SrCa2MgO4 in Cmmm by WC (remark: doubtful: it includes the strain energy of another functional's geometry) => energy of mixing from Ca3MgO4 and Sr3MgO4 in the Cmmm structure -4.086 meV/atom
BeHg2STe2 in P63mc by DFT-r2SCAN => formation energy -0.29 eV per atom
Pt4AuCuSn2 in Amm2 by r²SCAN+rVV10 => formation energy -0.26 eV per atom
CsK2Br3 in P-3m1 by DFT-PBEsol => elastic Debye temperature 145.9 K
LiYSn2 in I4/mmm by DFT-r2SCAN (remark: without LO-TO splitting) => highest zone-center phonon 265 cm⁻¹
BaCaTiSnO6 in F-43m by HISS (remark: doubtful) => hole mass (harmonic mean over directions) 1.065 m_e
NbZrN in P4/nmm, on the lattice of NbMoN by HSE12+SOC => calculated band gap 0.00 eV
Pb2O3 in P21/c, at 16 GPa by DFT-HSE06 => calculated band gap 1.89 eV